[rev-vdW-DF2] reaction SiF* → F* + Si* on Si/Ti-terminated C54-TiSi2(131) (axes a < b < c) (remark: the saddle is mainly another motion than the bond's breaking): r(F···Si) of the scissile bond in the transition structure = 1.67 Å, absolute value of the transition-state imaginary frequency, frozen slab = 71 cm^-1, net Bader charge on the adsorbate in the activated complex = -0.33 e, zero-point energy contribution to the forward activation barrier = -0.01 eV
[rev-vdW-DF2] bond scission of adsorbed SiHF that gives SiH* and F* on molybdenum (111): r(F···Si) of the scissile bond in the transition structure = 2.27 Å, absolute value of the transition-state imaginary frequency, frozen slab = 165 cm^-1, net Bader charge on the adsorbate in the activated complex = -0.94 e, zero-point energy contribution to the forward activation barrier = -0.03 eV
[rev-vdW-DF2] the reaction SiF3* → SiF2* + F* on Si-terminated Mo5Si3(110): r(F···Si) of the scissile bond in the transition structure = 2.16 Å, absolute value of the transition-state imaginary frequency, frozen slab = 111 cm^-1, net Bader charge on the adsorbate in the activated complex = -0.74 e, zero-point energy contribution to the forward activation barrier = -0.03 eV
[rev-vdW-DF2] loss of one F atom from adsorbed SiFI to the surface, forming SiI* and F*, on Si-terminated WSi₂(112) in the tetragonal phase: r(F···Si) of the scissile bond in the transition structure = 1.86 Å, absolute value of the transition-state imaginary frequency, frozen slab = 173 cm^-1, net Bader charge on the adsorbate in the activated complex = -0.44 e, zero-point energy contribution to the forward activation barrier = -0.03 eV
[rev-vdW-DF2] dissociation of adsorbed SiCl₂F into SiCl₂* and F* on Si-terminated CoSi₂(111): r(F···Si) of the scissile bond in the transition structure = 2.41 Å, absolute value of the transition-state imaginary frequency, frozen slab = 91 cm^-1, net Bader charge on the adsorbate in the activated complex = -0.61 e, zero-point energy contribution to the forward activation barrier = -0.03 eV
[rev-vdW-DF2] the reaction SiH2F* → SiH2* + F* on Ru(0001): r(F···Si) of the scissile bond in the transition structure = 2.46 Å, absolute value of the transition-state imaginary frequency, frozen slab = 198 cm^-1, net Bader charge on the adsorbate in the activated complex = -0.15 e, zero-point energy contribution to the forward activation barrier = 0.00 eV
[rev-vdW-DF2] adsorbate reaction SiF* + H* ⟶ HF* + Si* on the (110) surface of tungsten (remark: a lower path, on which other bonds change too, may exist): r(F···Si) of the scissile bond in the transition structure = 2.00 Å, F-H bond length in the transition state (forming bond) = 1.16 Å, absolute value of the transition-state imaginary frequency, frozen slab = 983 cm^-1, net Bader charge on the adsorbate in the activated complex = -0.30 e, zero-point energy contribution to the forward activation barrier = -0.10 eV
[rev-vdW-DF2] SiF* + H* → Si* + HF* on Ni₂Si(100) (δ phase, Ni termination, cell axes b < a < c): r(F···Si) of the scissile bond in the transition structure = 1.98 Å, F-H bond length in the transition state (forming bond) = 1.17 Å, absolute value of the transition-state imaginary frequency, frozen slab = 948 cm^-1, net Bader charge on the adsorbate in the activated complex = 0.34 e, zero-point energy contribution to the forward activation barrier = -0.08 eV
[rev-vdW-DF2] the reaction SiF* + H* → HF* + Si* on Rh(111): r(F···Si) of the scissile bond in the transition structure = 2.01 Å, F-H bond length in the transition state (forming bond) = 1.12 Å, absolute value of the transition-state imaginary frequency, frozen slab = 727 cm^-1, net Bader charge on the adsorbate in the activated complex = 0.89 e, zero-point energy contribution to the forward activation barrier = -0.06 eV
[rev-vdW-DF2] SiFI* → SiI* + F* on the Ni/Si-terminated NiSi(010) surface (lattice parameters b < a < c) (remark: a much lower path may exist): r(F···Si) of the scissile bond in the transition structure = 2.32 Å, absolute value of the transition-state imaginary frequency, frozen slab = 51 cm^-1, net Bader charge on the adsorbate in the activated complex = -0.55 e, zero-point energy contribution to the forward activation barrier = -0.03 eV
[rev-vdW-DF2] the reaction SiH3F* → SiH3* + F* on Si-terminated NbSi2(10-12): r(F···Si) of the scissile bond in the transition structure = 2.08 Å, absolute value of the transition-state imaginary frequency, frozen slab = 186 cm^-1, net Bader charge on the adsorbate in the activated complex = -0.90 e, zero-point energy contribution to the forward activation barrier = -0.04 eV